Calculated properties

Calculations on the reaction O-[C4H12NSi]* + MoF6 → O-MoF5* + [C4H12NSi]F at a full inhibitor layer of bis(dimethylamino)dimethylsilane (bound by SiMe2(NMe2)2 + H* → SiC4H12N* + C2H7N; 2.1 per nm²) on amorphous SiO2 with 4.1 OH per nm² (1.45 nm² cell, gas at 10 Pa) with transition-state theory on r2SCAN+rVV10 (remark: not checked against measurements; its electronic state is in doubt; one patch of a glass that a learned potential made; the slab has a lower form; with estimated vibrations) yield a log10 of the net turnover frequency in s⁻¹ at 250 °C, neglecting competing reactions of -12.7, a log10 of the net turnover frequency in s⁻¹ at 400 °C, neglecting competing reactions of -10.0 and a log10 of the net turnover frequency in s⁻¹ at 550 °C, neglecting competing reactions of -8.3.
Calculations on the reaction RuO4 → RuO4* (in which the surface's Si-N bond parts) at a full inhibitor layer of acetic acid (bound by AcOH + NH2* → C2H3O2* + NH3; 4.3 per nm²), less one molecule per cell, on a-Si<sub>3</sub>N<sub>4</sub> slab terminated by NH<sub>2</sub> (4.3 nm⁻²) and NH (4.3 nm⁻²) (supercell area 1.16 nm², p<sub>gas</sub> = 10 Pa) with transition-state theory on rev-vdW-DF2//r2SCAN+rVV10 (remark: not checked against measurements; an upper limit; from a constrained structure, not a true saddle; its edge-sharing tetrahedra may be unusually reactive; one patch of a glass that a learned potential made; other bonds change too; the final products' energy is unknown; the slab has a lower form; the true top may be higher; with estimated vibrations) yield a log10 of the net turnover frequency in s⁻¹ at 150 °C, neglecting competing reactions of -16.0, a log10 of the net turnover frequency in s⁻¹ at 250 °C, neglecting competing reactions of -12.8 and a log10 of the net turnover frequency in s⁻¹ at 350 °C, neglecting competing reactions of -10.5.